DFT results

## barium yttrium oxide (BaY2O4) (space group Pnma)
DFT-r2SCAN results
RMS atomic displacement (O, a axis, 298 K): 0.084 Å
root-mean-square displacement of oxygen atoms along b at 298 K: 0.077 Å
root-mean-square displacement of oxygen along the c axis at 298 K: 0.084 Å

## Co2Na7O6Rb (space group C2/m)
r2SCAN+U results
RMS atomic displacement (Co, a axis, 298 K): 0.107 Å
root-mean-square displacement of cobalt atoms along b at 298 K: 0.100 Å
root-mean-square displacement of cobalt along the c axis at 298 K: 0.088 Å
RMS atomic displacement (O, a axis, 298 K): 0.116 Å
root-mean-square displacement of oxygen atoms along b at 298 K: 0.116 Å
root-mean-square displacement of oxygen along the c axis at 298 K: 0.110 Å

## Ba2GeSe4 (space group Ama2)
r2SCAN+rVV10 results
RMS atomic displacement (Se, a axis, 298 K): 0.129 Å
root-mean-square displacement of selenium atoms along b at 298 K: 0.137 Å
root-mean-square displacement of selenium along the c axis at 298 K: 0.131 Å

## AgBa2FO2 (space group R-3m)
DFT-r2SCAN results
root-mean-square displacement of silver along the c axis at 298 K: 0.144 Å
u_rms of Ag perpendicular to c at 298 K: 0.151 Å
root-mean-square displacement of barium along the c axis at 298 K: 0.152 Å
u_rms of Ba perpendicular to c at 298 K: 0.111 Å
root-mean-square displacement of oxygen along the c axis at 298 K: 0.152 Å
u_rms of O perpendicular to c at 298 K: 0.127 Å